Simulation summary

With RPBE//r²SCAN+rVV10, we obtain for the reaction Ti(acac)3* + Hacac(g) → Ti(acac)4* + H* (on O) at a top Ti atom (originally bonded to 5 O) on clean anatase TiO2(101) (cell area 1.55 nm²) (remark: not checked against measurements; a state may be metastable; crowded by its periodic images) a reaction energy of the ligand's uptake of 1.19 eV.

Calculations on the reaction Hf(CO)* + CO(g) → Hf(CO)2* at a top Hf atom (originally bonded to 6 F) on HfF4(100) (cell area 1.52 nm²) with RPBE//r²SCAN+rVV10 (remark: not checked against measurements) yield a reaction energy of the ligand's uptake of 0.36 eV.

With HSE06-D3(BJ)//r²SCAN+rVV10, we obtain for the reaction Y(CH3)* + F* + Al(CH3)3(g) → Y(CH3)2* + AlF(CH3)2(g) at a top Y atom (originally bonded to 8 F) on YF3(010) (1.66 nm² cell) (remark: not checked against measurements) a reaction energy of the ligand's uptake of 0.82 eV.

Calculations on the reaction Al(hfac)2* + F* + Hhfac(g) → Al(hfac)3* + HF(g) at a top Al atom (originally bonded to 5 F) on five-coordinate site of α-AlF3(01-12) (cell area 1.92 nm²) with r²SCAN+rVV10 (remark: not checked against measurements; a state may be metastable) yield a reaction energy of the ligand's uptake of 0.99 eV.